Compound	Space group	Method	Result
TiV$_{5}$Mo$_{2}$	I4/mmm	DFT (LDA)	theoretical electronic band gap 0.00 eV
TlAt	Fm-3m	DFT-HSE06	E$_{form}$ -0.90 eV/atom